According to r²SCAN, Pt (Im-3m) has an interband contribution to ε$_{2}$ at 3 eV of 8.4 and an interband contribution to ε$_{2}$ at 5 eV of 4.9.
At the r2SCAN+U level, K$_{2}$CoNpO$_{6}$ (#139) shows a convex hull distance ΔE$_{hull}$ of 117 meV/atom and a calculated density of 5.34 g/cm³.
According to r2SCAN+U, LiMn$_{2}$F$_{6}$ (#5) has an effective electron mass at 19° to the [10$\bar{1}$] direction of 5.5 m_e, an electron effective mass m$_{e}$* along the b direction of 9.2 m_e and an effective electron mass at 6° to the [101] direction of 49 m_e.
At the r2SCAN+rVV10 shifted to the HSE06 gap level, RbYSeS (#186) shows a photon energy hν at the 1 per micron onset of direct absorption of 3.70 eV, a theoretical blueshift of the absorption onset from the bandgap of 0.75 eV, a photon energy hν at the 10 per micron onset of direct absorption of 3.82 eV, an absorption coefficient at 589 nm from direct transitions of 0.00 per μm and a photovoltaic efficiency limit of a 0.5 μm film from direct optical transitions of 0.4 %.
At the r²SCAN level, Y$_{2}$MgInC (#123) shows a reflectance at a wavelength of 450 nm of 43 %, a reflectance at a wavelength of 550 nm of 41 %, a reflectance at a wavelength of 633 nm of 42 % and a reflectance at a wavelength of 650 nm of 42 %.
At the r²SCAN level, Sc12Co6Rh (Im-3) shows a closest Co–Co contact distance of 2.14 angstrom, a closest Sc–Co contact distance of 2.48 angstrom and a closest Sc–Rh contact distance of 3.10 angstrom.
According to r2SCAN+rVV10, Ac$_{6}$CrSi$_{2}$S$_{14}$ (#1) has a closest Si–S contact distance of 2.10 angstrom, a closest Cr–S contact distance of 2.51 angstrom and a closest Ac–S contact distance of 2.92 angstrom.
According to r²SCAN, MgCu$_{6}$Al$_{8}$ (#148) has a Drude plasma energy ħΩ_p of 5.20 eV, a v$_{F}$,rms of 7.88 ×10⁵ m/s, a ρ·λ of 15.8 ×10⁻¹⁶ Ω m², a smallest principal plasma frequency of 5.17 eV, an ω$_{p}$,max of 5.22 eV and a ρλ product along the best axis of 14.8 ×10⁻¹⁶ Ω m².
At the r2SCAN+U level, CuCr3(PO4)4 (Pm) shows a convex hull distance ΔE$_{hull}$ of 49 meV/atom and a calculated density of 3.83 g/cm³.
According to r²SCAN, Ti$_{6}$MoGa (#187) has a L* (CIELAB colour) of 81, a color coordinate a* of 1, a CIELAB b* (+ yellow, − blue) of 5 and a C* of 5.
At the r2SCAN + SOC level, K$_{4}$HF$_{3}$ (#221) shows a bandgap (r2SCAN, SOC included) of 4.69 eV.
According to r²SCAN, ordered Rb$_{0.375}$K$_{0.625}$H (#166) has a mean Bader effective charge Q$_{B}$ of Rb of 0.77 e, a mean Bader effective charge Q$_{B}$ of K of 0.79 e and a mean Bader effective charge Q$_{B}$ of H of -0.78 e.
According to r²SCAN, Ca$_{3}$Ir$_{2}$Ga$_{4}$ (#12) has a closest Ir–Ga contact distance of 2.50 angstrom and a closest Ca–Ga contact distance of 3.07 angstrom.
At the r2SCAN+rVV10 level, TlIn$_{5}$Br$_{6}$ (#12) shows an E$_{form}$ of -0.71 eV atom⁻¹.
According to r²SCAN, YMgRh2 (P4/mmm) has a closest Mg–Rh contact distance of 2.83 angstrom and a closest Y–Rh contact distance of 2.83 angstrom.
At the r²SCAN level, Ti$_{3}$CoBe$_{8}$ (#160) shows a worst-axis ρ$_{0λ}$ of 435 ×10⁻¹⁶ Ω m² and a current spin polarization of -60 %.
According to r²SCAN, CsV$_{2}$AsO$_{8}$ (#147) has a m$_{h}$ (∥ ab) of 14 m_e and a hole effective mass along c of 10 m_e.
According to r²SCAN, Sr$_{2}$CdIrO$_{6}$ (#14) has an E(VB) − E(VB−1) in the spin channel of the valence-band maximum of 0.07 eV.
According to r²SCAN, Y$_{2}$CuSe (#63) has a small-sphere absorption in water over the 400–700 nm range of 31 μm²/μm³ and a small-sphere absorption in water over the 700–1350 nm range of 7.4 μm²/μm³.
At the r²SCAN level, SrY$_{4}$Pd$_{5}$ (#123) shows an interband contribution to ε$_{2}$ at 3 eV of 5.4 and an interband contribution to ε$_{2}$ at 5 eV of 8.8.
According to r2SCAN+U, Ca$_{2}$MnSbO$_{6}$ (#11) has a C$_{11}$ of 240 GPa, a C$_{12}$ of 88.4 GPa, a C$_{13}$ of 105 GPa, a C$_{22}$ of 299 GPa, a C$_{23}$ of 101 GPa and a C$_{33}$ of 272 GPa.
According to r2SCAN shifted to the HSE06 gap, Gd$_{3}$Lu$_{5}$O$_{12}$ (#1) has a photon energy hν at the 1 per micron onset of direct absorption of 5.22 eV, a theoretical blueshift of the absorption onset from the bandgap of 0.08 eV, a photon energy hν at the 10 per micron onset of direct absorption of 6.21 eV, an absorption coefficient at 589 nm from direct transitions of 0.00 per μm and a photovoltaic efficiency limit of a 0.5 μm film from direct optical transitions of 0.0 %.
According to r2SCAN+rVV10, Al2Se5 (C2/m) has a CB effective mass m$_{n}$* within the layers of 0.27 m_e, an electron effective mass for density of states calculations of 0.71 m_e, a conduction-band effective DOS at room temperature of 1.5e+19 per cm³, an energy separation to the next conduction band of 0.64 eV, a m$_{h}$* of 0.88 m_e and a hole eff. mass (in-plane) of 0.69 m_e.
At the r²SCAN level, NdMn$_{2}$ (#40) shows a volume of 21.4 A^3/atom.
According to r2SCAN+rVV10, Te3Se (C2/m) has a Drude plasma energy ħΩ_p of 9.01 eV, a v$_{F}$,rms of 13.3 ×10⁵ m/s, a ρ·λ of 8.41 ×10⁻¹⁶ Ω m², a smallest principal plasma frequency of 6.11 eV, an ω$_{p}$,max of 10.22 eV and a ρλ product along the best axis of 6.89 ×10⁻¹⁶ Ω m².
According to r2SCAN+rVV10, BaLaPt (#164) has a closest La–Pt contact distance of 2.89 angstrom and a closest Ba–Pt contact distance of 3.37 angstrom.
At the r2SCAN+rVV10 level, C10H15CaNO9P2 (P-1, no. 2) shows a C$_{45}$ of -2.5 GPa, a C$_{46}$ of 3.0 GPa and a C$_{56}$ of -2.9 GPa.
According to r²SCAN, Na$_{5}$EuTaP$_{4}$ (#9) has a m$_{e}$* of 0.84 m_e.
According to r²SCAN, ordered Ba$_{0.5}$Sr$_{0.5}$Sn$_{3}$ (#187) has a mean Bader effective charge Q$_{B}$ of Ba of 1.21 e, a mean Bader effective charge Q$_{B}$ of Sr of 1.40 e and a mean Bader effective charge Q$_{B}$ of Sn of -0.43 e.
According to r2SCAN+U, Cs$_{2}$NpO$_{2}$(SO$_{4}$)$_{2}$ (#14) has an abs(m$_{spin}$) on Np (SOC) of 0.73 μB and a net spin moment with SOC of 0.93 μB per formula unit.
According to r²SCAN, PbHgF6 (R-3) has a m$_{e}$* of 0.53 m_e.
At the r2SCAN+rVV10 shifted to the HSE06 gap level, K$_{3}$Pm$_{2}$DyS$_{6}$ (#12) (remark: 4f levels left out) shows a photon energy hν at the 1 per micron onset of direct absorption of 3.72 eV, a theoretical blueshift of the absorption onset from the bandgap of 0.56 eV, a photon energy hν at the 10 per micron onset of direct absorption of 3.82 eV, an absorption coefficient at 589 nm from direct transitions of 0.00 per μm and a photovoltaic efficiency limit of a 0.5 μm film from direct optical transitions of 0.5 %.